| Compound | Space group | Functional | Remark | Formation energy [eV per atom] |
|---|---|---|---|---|
| TaRuNiAl | F-43m | r²SCAN+rVV10 | - | -0.51 |
| Sn2SSe2Te | P3m1 | TM | doubtful: it includes the strain energy of another functional's geometry | -0.37 |
| La2Cu2Sn | Cmmm | PBEsol | - | -0.44 |
| Au2AsPSe8 | P1 | r²SCAN+rVV10+SOC | - | -0.03 |
| Sc2S2Se | Immm | PBEsol | - | -1.87 |
| KSrMg4 | F-43m | PBEsol | - | 0.03 |
| Mg2Mn2Ti | I4/mmm | PBEsol | doubtful | 0.08 |
| ScCuAu3Sn | R3m | r2SCAN | - | -0.27 |
| AgSnSb | F-43m | HSE06 | - | 0.09 |
| LaTiAlGe2 | I-4m2 | SCAN | doubtful: it includes the strain energy of another functional's geometry | -0.69 |
| Ir4Mg4AlB | C2/m | PBEsol | - | -0.44 |
| Ta3Cr5 | P4/mmm | AM05 | - | 0.01 |
| Ag2CdGeTe4 | I-42m | LDA | doubtful: it includes the strain energy of another functional's geometry | -0.07 |
| MoRu5Si4 | P4/mmm | BEEF-vdW | - | -0.52 |
| Hf4C3N | Cmmm | LDA | - | -1.38 |
| B6C | R-3m | vdW-DF-C09 | - | -0.01 |